With PBEsol (partly with r2SCAN force constants) + T-matrix and Boltzmann transport, we obtain for arsenic at the zinc position (AsZn) in rhombohedral indium gallium zinc oxide (ZnInGaO$_{4}$) (R3m) (ordered cell, defect charge +1, defect density 1e20 cm⁻³, scattering by free carriers not included) (remark: the same calculation in r2SCAN missed its lab check on dopants that give free carriers; the defect's scattering is probably a little low; the real, disordered material conducts heat much less well; rough, as it relaxed to another structure than r2SCAN's; that move may be an artifact of one k-point) a mean phonon-defect scattering rate from the force-constant change alone (0.5 THz) of 0.21 ns⁻¹, a mean phonon-defect scattering rate from the force-constant change alone (1 THz) of 5.3 ns⁻¹, a mean phonon-defect scattering rate from the force-constant change alone (1.5 THz) of 100 ns⁻¹, a mean phonon-defect scattering rate from the force-constant change alone (2 THz) of 170 ns⁻¹, a mean phonon-defect scattering rate from the force-constant change alone (3 THz) of 66 ns⁻¹ and a mean phonon-defect scattering rate from the force-constant change alone (4 THz) of 53 ns⁻¹.